DFT results

## Ge2NiTi (Pmn2_1), (100) face, 7.7 Å slab
DFT (PBEsol) results
calculated VBM–CBM gap: 0.00 eV

## In2Ni3Sb2 (C2/m), (001) face, 9.9 Å slab
r2SCAN meta-GGA results
surface formation energy: 0.67 J m-2